{"compound": "ordered Hf0.5Zr0.5O2", "space_group": "Pc, No. 7", "system": "Va_O–H_i center, O site, CN = 2 Hf + 2 Zr, ⟨d⟩ = 2.19 Å, M = 1 μB (q = 0) and 0 μB (q = -1), metastable geometry for q = 0", "method": "HISS", "remark": "one charge is never the lowest (negative U); one vibration describes it poorly; such barriers missed their lab check, and real ones can be far lower", "classical barrier for electron capture at charge state 0 (configuration-coordinate diagram) [eV]": 0.00, "nonradiative electron capture barrier in the Marcus approximation, charge state 0 before capture [eV]": 0.00}
{"compound": "monoclinic hafnium(IV) oxide", "system": "Va_Hf–H_i center, spin magnetic moments of 1 and 0 μB in charge states 0 and -1, respectively", "method": "DFT-HSE06", "remark": "the host also self-traps holes; from an extrapolated curve; such barriers missed their lab check, and real ones can be far lower", "hole capture barrier Eb (classical, CCD, initial charge state q = -1) [eV]": 0.03}
{"compound": "β-gallium sesquioxide", "space_group": "C2/m, No. 12", "system": "Ca_Ga–H_i center, on Ga bonded to 6 O at 2.00 Å on average, magnetization 1 μB per cell at charge +1 and 0 μB per cell at charge 0", "method": "DFT-HSE06", "remark": "such barriers missed their lab check, and real ones can be far lower", "classical barrier for electron capture at charge state +1 (configuration-coordinate diagram) [eV]": 0.99}
{"compound": "monoclinic zirconium(IV) oxide", "system": "Bi_Zr, spin magnetic moments of 0 and 1 μB in charge states +1 and 0, respectively", "method": "DD-r2SCAN", "remark": "one charge is never the lowest (negative U); the host also self-traps holes; such barriers missed their lab check, and real ones can be far lower", "hole capture barrier Eb (classical, CCD, initial charge state q = 0) [eV]": 0.59, "nonradiative hole capture barrier in the Marcus approximation, charge state 0 before capture [eV]": 0.41}
{"compound": "α-aluminum(III) oxide", "space_group": "R-3c, No. 167", "system": "Ag_i, overall spin moment 1 μB when the defect charge is 0, 0 μB when it is -1, metastable arrangement when it is 0", "method": "DD-r2SCAN", "remark": "one charge is never the lowest (negative U); such barriers missed their lab check, and real ones can be far lower", "classical barrier for electron capture at charge state 0 (configuration-coordinate diagram) [eV]": 0.19, "nonradiative electron capture barrier in the Marcus approximation, charge state 0 before capture [eV]": 0.07}